Computed values

Task: estimate the harmonic phonons (r²SCAN, with PBEsol's Born charges) result for orthorhombic CuF₂ (copper(II) fluoride) (Pbca).
Answer: minimum optical phonon frequency at q = 0 (r2SCAN, imaginary given as negative) 36 cm⁻¹, highest Γ-point phonon frequency without LO-TO splitting (r2SCAN) 529 cm⁻¹, lowest phonon frequency at cell-doubling wave vectors from r2SCAN (negative values denote imaginary modes) 30 cm⁻¹, largest imaginary phonon frequency (r2SCAN, given as negative, 0 if none) 0 cm⁻¹, r²SCAN maximum phonon frequency ω_max 562 cm⁻¹ and first moment of the normalized r2SCAN phonon density of states 276 cm⁻¹

Task: estimate the r²SCAN, harmonic result for rhombohedral Mg₃V₂B₂O₄ (R3̄m).
Answer: minimum optical phonon frequency at q = 0 (r2SCAN, imaginary given as negative) 100 cm⁻¹, highest Γ-point phonon frequency without LO-TO splitting (r2SCAN) 961 cm⁻¹, lowest phonon frequency at cell-doubling wave vectors from r2SCAN (negative values denote imaginary modes) 57 cm⁻¹, largest imaginary phonon frequency (r2SCAN, given as negative, 0 if none) 0 cm⁻¹, r²SCAN maximum phonon frequency ω_max 1001 cm⁻¹ and first moment of the normalized r2SCAN phonon density of states 429 cm⁻¹